DFT results

| crystal | space group | system | method | remark | result |
|---|---|---|---|---|---|
| Ag3In | I4/mmm, tetragonal | Ga_In, 20% Ga doping | OFR2 | doubtful: the k-mesh, or the interpolation on it, may be too coarse | density of states within about 0.4 eV of the Fermi level 0.288 states/eV per atom |
| FeGa | R-3m | In substituting for Ga (site 1 of 3), 1 in 13 | SOGGA | - | density of states within about 0.4 eV of the Fermi level 0.740 states/eV per atom; spin polarisation near the Fermi level -42.74 %; net spin moment of the cell 26.6 μB; largest spin moment on one atom 2.312 μB |
| Sr2LaMn2O7 | I4mm, tetragonal | neutral V_La, 48-site supercell | HSE06 hybrid DFT | - | density of states within about 0.4 eV of the Fermi level 0.048 states/eV per atom; spin polarisation near the Fermi level 100 %; net spin moment of the cell 25 μB; largest spin moment on one atom 2.989 μB |
| TaNb2WS8 | R3m | neutral S vacancy (site 6 of 8), 36-atom cell | r2SCAN+SOC | - | density of states within about 0.4 eV of the Fermi level 0.463 states/eV per atom |